Calculated properties

[r2SCAN+U] triclinic ScV2O6 in #1: modulus of elasticity in shear = 45 GPa, elastic modulus = 115 GPa
[r2SCAN meta-GGA] hexagonal Sc2AsS in #194: density = 4.21 g/cc, E_hull (compound itself excluded from the hull) = 35 meV atom⁻¹, atomisation energy per atom = 5.31 eV/atom, DOS(EF) = 0.47 per eV per atom